Computed values

HSE06 hybrid DFT gives a neutral Al-on-Zr antisite in Zr3IrRhNiAl3 [P3] (27-atom cell) a near-Fermi-level density of states (DOS, window half-width ≈ 0.4 eV) of 0.419 states/eV per atom.
TM gives the point defect Nb_Hf (15-fold site) in orthorhombic Hf3Se [#63] (sublattice concentration 1/18) a near-Fermi-level density of states (DOS, window half-width ≈ 0.4 eV) of 0.674 states/eV per atom.
HSEsol gives the point defect V_Rh^{×} in rhombohedral Nb7Rh [#166] (supercell size: 32 atoms) a near-Fermi-level density of states (DOS, window half-width ≈ 0.4 eV) of 0.775 states/eV per atom.
OFR2 gives the point defect In_Ir^{×} in orthorhombic In4Ir2Y5 [#55] (supercell size: 44 atoms) a near-Fermi-level density of states (DOS, window half-width ≈ 0.4 eV) of 0.550 states/eV per atom.
r²SCAN+rVV10 gives the point defect Ni_Pt^{×} (next to 4 Fe and 8 Pt) in triclinic Fe4Ni4Pt5 [#2] (supercell size: 26 atoms) a near-Fermi-level density of states (DOS, window half-width ≈ 0.4 eV) of 0.663 states/eV per atom, a near-EF spin polarization of -57.78 %, a total spin moment ms of the cell of 36.11 μB and a maximum local spin moment of 3.348 μB.
BEEF-vdW predicts that Ga substituting for Sn (site 2 of 3) in La2IrSn8 [Cmmm] (1 in 24) has a near-Fermi-level density of states (DOS, window half-width ≈ 0.4 eV) of 0.434 states/eV per atom.
r²SCAN+rVV10 gives the point defect Ni_S^{×} (4-fold site) in cubic AuNi4S8 [#216] (supercell size: 26 atoms) a near-Fermi-level density of states (DOS, window half-width ≈ 0.4 eV) of 0.479 states/eV per atom.
r2SCAN meta-GGA predicts that the point defect V_In^{×} (site 1 of 2) in tetragonal In3Pd12Sn [#123] (supercell size: 32 atoms) has a near-Fermi-level density of states (DOS, window half-width ≈ 0.4 eV) of 0.750 states/eV per atom.